First-principles data

At the r2SCAN level, Sc3Rh4Cu [R-3m] shows an unscreened Drude plasma energy of 4.14 eV, a lowest bare plasma energy over all polarisations of 3.97 eV, a lowest bulk plasmon energy of 10.42 eV, a −ε′/ε″ (633 nm) of 0.24, a solar absorptance of an opaque sample of 42 % and a luminous transmittance of a 10 nm thick film of 31 %.
According to r²SCAN+U+rVV10, Tl3Cu2Br2Cl5 [I4/mmm] has a centre of gravity of the occupied Br 4p states with respect to the Fermi energy of -1.86 eV, a per-atom electron population of the occupied Cl(3p) states of 5.5 and a centre of gravity of the occupied Cl 3p states with respect to the Fermi energy of -2.55 eV.
According to r²SCAN + spin-orbit coupling, Na2PdTeO6 [P-31c] has a valence-band spin splitting Δv of 0.00 meV, a spin-splitting coefficient αVB of 0.00 eV Å, a spin splitting of the conduction band of 0.00 meV and a conduction-band spin-splitting coefficient α of 0.00 eV Å.
According to r2SCAN, NbW3Mo4 [Pmmm] has a (ρλ)_max (worst transport axis) of 8.93 ×10⁻¹⁶ Ω m².
According to HSE06, ICl [P21/c] has a calculated Eg (direct) of 2.46 eV, a calculated Eg (with SOC) of 2.20 eV and a calculated Eg^dir (with SOC) of 2.37 eV.
At the r²SCAN+rVV10 level, Ba4O3 [P-43m] shows a shear modulus μ of 9.3 GPa, an E of 25.6 GPa, a Poisson's ratio of 0.38, a ρ of 4.53 g/cc, a bulk modulus B of 35.2 GPa and a universal elastic anisotropy (AU) of 0.85.
At the r2SCAN level, ZrAg2Zn [F-43m] shows a DOS(EF) of 0.39 per eV per atom.
According to r2SCAN, Ti4AgN2 [Cmcm] has an avg. Bader charge (Ti) of 1.37 e, an avg. Bader charge (Ag) of -1.64 e and an avg. Bader charge (N) of -1.92 e.
According to r2SCAN, PbBi2Ta2O9 [Cmcm] has a per-atom electron population of the occupied Pb(6s) states of 1.9, a DOS-weighted average of E − E_VBM over occupied Pb 6s states of -5.19 eV, a per-atom electron population of the occupied Pb(6p) states of 0.8, a DOS-weighted average of E − E_VBM over occupied Pb 6p states of -3.56 eV, a per-atom electron population of the occupied Bi(6s) states of 1.8 and a DOS-weighted average of E − E_VBM over occupied Bi 6s states of -8.52 eV.
According to HSE06, ScNiIrSi2 [I-4m2] has a max abs(m) in Ni atomic spheres of 0.54 Bohr magnetons.
At the r²SCAN+rVV10 level, C22H18 [P-1] shows a calculated Eg (direct) of 3.73 eV.
At the r2SCAN level, YCuAl2 [R-3m] shows a Re εr at 633 nm wavelength of 0.74 and an imaginary part of the dielectric constant at a wavelength of 633 nm of 20.
At the r2SCAN level, Ba5Pd6Ge6 [Im-3m] shows a DOS(EF) of 0.43 per eV per atom.
At the r2SCAN level, Zr11Sb18 [I-42d] shows a calculated energy gap of 0.0 eV.
According to HSE06, Li2PbUBr8 [P-1] has a calculated Eg (direct) of 2.78 eV.
At the r2SCAN level, LaScAg2Sn2 [P3m1] shows a per-atom electron population of the occupied La(5d) states of 2.2, a centre of gravity of the occupied La 5d states with respect to the Fermi energy of -2.23 eV, a per-atom electron population of the occupied La(4f) states of 0.1, a centre of gravity of the occupied La 4f states with respect to the Fermi energy of -1.71 eV, a per-atom electron population of the occupied Sc(3d) states of 1.8 and a centre of gravity of the occupied Sc 3d states with respect to the Fermi energy of -1.98 eV.